Computed values

Task: estimate the PBEsol+DMFT result for Ag3CuBr8 (silver copper bromide) (R-3m, rhombohedral) (under an applied pressure of 4 GPa).
Answer: largest long-lived d-shell local moment in the paramagnetic state 0.005 μ_B, largest unscreened (instantaneous) d-shell local moment 0.226 μ_B and m*/m_band 1.000